Computed values

According to PBE, a sheet of VPtS2Se2 has a vacuum work function of 5.50 eV.
According to PBEsol, the (110) surface of Fe2CoNi2 [I4mm] (3.5 Å film) has a vacuum work function of 4.69 eV.
According to RPBE, the (0001) surface of D019 Ti3Sn [P63/mmc] (9.4 Å film) has a vacuum work function of 3.80 eV.
At the PBE+D3 level, a neutral Al vacancy (4-fold site) in a sheet of CuAl2S4 (28-atom cell) (remark: doubtful) shows a vacuum work function of 6.30 eV.
At the r²SCAN+rVV10 level, the (100) surface of Ni2PI [Pmn21] (5.2 Å film) shows a vacuum work function of 5.41 eV.
According to rev-vdW-DF2, a sheet of SbTaSe4 has a vacuum work function of 5.64 eV.
At the optB88-vdW level, a P-on-Te substitution (site 2 of 4) in a sheet of MoWTe₄ (4.17% P-doped) (remark: doubtful) shows a vacuum work function of 4.57 eV.
At the vdW-DF-cx level, a ZrCo₂Si₂(100) slab [I4/mmm] (3.7 Å thin film) shows a vacuum work function of 4.44 eV.
At the r2SCAN level, a Mo₂W₃Nb₂(100) slab [C2/m] (9.9 Å thin film) shows a vacuum work function of 3.85 eV.
At the PBE level, the (11-20) surface of NbSiC2 [P63mc] (4.8 Å film) shows a vacuum work function of 4.04 eV.
According to PBE, a NiPdSi₂(010) slab [P2₁/m] (6.8 Å thin film) has a vacuum work function of 4.56 eV.
According to PBE, a Ni₂CoSi₆(101̄0) slab [P3̄m1] (9.9 Å thin film) has a vacuum work function of 4.78 eV.
According to PW91, the (10-10) surface of ZrTi2N3 [P-3m1] (5.3 Å film) has a vacuum work function of 3.61 eV.
According to PBE, a TiLaGe₂(001) slab [Cmcm] (6.2 Å thin film) has a vacuum work function of 3.29 eV.
At the PBE level, the (11-20) surface of HfZr [P-6m2] (6.4 Å film) shows a vacuum work function of 3.11 eV.
At the PBE level, a nanosheet of TaLuS₂Se₂ [Pm] (N = 2 layers) shows a vacuum work function of 5.71 eV.